DFT results

HfSSe (space group P3m1)
functional: rev-vdW-DF2
polycrystalline shear modulus in the Voigt-Reuss-Hill approximation: 25.40 GPa
Young's modulus (Voigt–Reuss–Hill average): 61.77 GPa
stiffness matrix element C11: 130.3 GPa
stiffness matrix element C12: 25.62 GPa
stiffness matrix element C13: 8.67 GPa

MgGeO3 (space group R3m)
functional: r²SCAN+rVV10
remark: doubtful
density of electronic states g(E) within roughly 0.2 eV on either side of the Fermi level: 0.059 states/eV per atom

Cd5HgTe6 (space group C2/m)
functional: revPBE
remark: doubtful
density of electronic states g(E) within roughly 0.4 eV on either side of the Fermi level: 0.200 states/eV per atom

ScSbS3, 2D sheet
functional: PET-MAD-S 1.6 (machine-learned potential)
formation energy: -1.17 eV per atom

GeSb2SeTe3, sheet
functional: PBE
remark: doubtful
ionisation energy: 5.79 eV

TaTi3S8 (tantalum titanium sulfide) (space group P-3m1, trigonal), in the unit cell of TaTi3Se8
functional: PBE+D3(BJ)
average nearest-neighbour interatomic distance: 2.456 Å
average nearest-neighbor distance at the 3-coordinate S site: 2.457 Å

CsCl-type cesium auride (space group Pm-3m, cubic), +2.4% [001] uniaxial strain
functional: PBE
effective mass of electrons: 0.28 m₀

In5AlSb6 (indium aluminum antimonide) (space group P3m1, trigonal)
functional: RPBE+D3
remark: doubtful: it includes the strain energy of another functional's geometry
formation energy: -0.14 eV per atom

ordered Si0.5Ge0.4Sn0.1 (space group R3m, rhombohedral), under biaxial strain of -1.6% in the (0001) plane
functional: PET-OMAD-S (machine-learned potential)
cell volume per atom: 21.8 A^3/atom

zinc blende gallium phosphide (space group F-43m, cubic)
functional: PBEsol
theoretical E_g: 1.52 eV
observed: band gap 2.25 eV (p-type)

TiSiC2 (space group P3m1, trigonal)
functional: LDA
effective mass of electrons: 0.89 m₀

NaSi2N3 (space group Cmc2_1, orthorhombic), +3.38% shear, axes [100] and [001]
functional: LDA
energy difference ΔE with respect to the unstrained lattice: 3.427 meV per atom
tangential stress: 3.130 GPa

ordered In0.5Ga0.5As (space group P3m1, trigonal), under biaxial strain of +1.5% in the (11-20) plane
functional: PET-OMat-S+D3(BJ) (machine-learned potential)
remark: without LO-TO splitting
highest-frequency Γ mode without LO–TO splitting: 234 cm-1

CuSnS2 (copper tin sulfide) (space group P4mm, tetragonal)
functional: LDA
frequency of the lowest Γ-point optical mode (negative values denote imaginary frequencies): 65.18 cm-1

antiperovskite Ca3SnO (space group Pm-3m, cubic), +0.75% [001] uniaxial strain
functional: CHGNet 0.3.0+D3(BJ) (machine-learned potential)
frequency of the lowest Γ-point optical mode (negative values denote imaginary frequencies): -162.8 cm-1

InGa3Se4 (space group P3m1)
functional: PET-OMat-S+D3(BJ) (machine-learned potential)
remark: without LO-TO splitting
highest-frequency Γ mode without LO–TO splitting: 293 cm-1

ordered Na0.5Li0.5S (space group P3m1, trigonal), under biaxial strain of +1.5% in the (0001) plane
functional: TASK
effective mass of electrons: 0.73 m₀

HfPtS2Se2 (space group P3m1, trigonal), +2% [1-100] uniaxial strain
functional: GLLB-SC
directionally averaged hole effective mass (harmonic mean): 1.263 m₀

wurtzite aluminum antimonide, -2.25% axial strain along [0001] at fixed cross-section
functional: r²SCAN
energy difference ΔE with respect to the unstrained lattice: 5.805 meV per atom
longitudinal stress in uniaxial tension (+) or compression (−): -2.812 GPa

intermetallic K6Na3MnBi4 (space group P6_3/mmc, hexagonal)
functional: PBE
cell volume per atom: 36.8 A^3/atom

beta-tridymite silica, -0.8% [0001] uniaxial strain
functional: PET-OMAD-S (machine-learned potential)
energy difference ΔE with respect to the unstrained lattice: 0.678 meV per atom
longitudinal stress in uniaxial tension (+) or compression (−): -1.581 GPa

GdTiGe (space group I4/mmm), -3% biaxial strain in the (001) plane
functional: PBEsol
density of electronic states g(E) within roughly 0.2 eV on either side of the Fermi level: 1.020 states/eV per atom
DOS spin polarization near E_F: -12.98 %
max. atomic spin moment m_s: 7.031 μ_B
energy difference ΔE with respect to the unstrained lattice: 20.32 meV per atom
mean in-plane stress (negative in compression): -5.039 GPa

VSeS (space group P-6m2, hexagonal), in the unit cell of MoSeS
functional: PBE+D3(BJ)
average nearest-neighbour interatomic distance: 2.402 Å
average nearest-neighbor distance at the 6-coordinate V site: 2.415 Å

V2SiGe3 (space group Amm2)
functional: PBE
formation energy: -0.18 eV per atom

ordered Sn0.5Ge0.25Si0.25 (space group Cm, monoclinic), +0.8% [100] uniaxial strain
functional: PET-OMat-S (machine-learned potential)
cell volume per atom: 29.0 A^3/atom

Fe2Co2SbAs (space group F-43m, cubic)
functional: PBE
lattice constant a: 11.26 Å

CsNS (space group Amm2)
functional: LDA
density of electronic states g(E) within roughly 0.2 eV on either side of the Fermi level: 0.828 states/eV per atom
average v_F: 3.306 10⁵ m/s

Mn4N (space group Pm-3m)
functional: PBEsol
remark: doubtful
stiffness matrix element C44: 138.8 GPa
max. atomic spin moment m_s: 3.047 μ_B
Poisson's ratio (Hill): 0.228
longitudinal wave velocity of the polycrystalline aggregate: 7.878 km/s
v_t (polycrystal): 4.674 km/s
Debye temperature from elastic wave velocities: 714.3 K
observed: ordered moment 3.53 μB (antiperovskite, powder, for Mn, 300 K, corner site Mn(I), neutron diffraction)

In3AlGa2P6 (space group P31m)
functional: r²SCAN
directionally averaged hole effective mass (harmonic mean): 0.283 m₀
polycrystalline shear modulus in the Voigt-Reuss-Hill approximation: 41.77 GPa
Young's modulus (Voigt–Reuss–Hill average): 105.9 GPa
stiffness matrix element C11: 133.9 GPa
stiffness matrix element C12: 50.56 GPa

Cd4SSeTe2 (space group R3m, rhombohedral)
functional: Stillinger-Weber (force field)
remark: without LO-TO splitting
highest-frequency Γ mode without LO–TO splitting: 343 cm-1

intermetallic OsPt2Ni (space group P4/mmm, tetragonal)
functional: PBEsol
B_0: 310 GPa

Hf3P2S3 (space group P-62m, hexagonal)
functional: MACE-MPA-0 (machine-learned potential)
frequency of the lowest Γ-point optical mode (negative values denote imaginary frequencies): 74.73 cm-1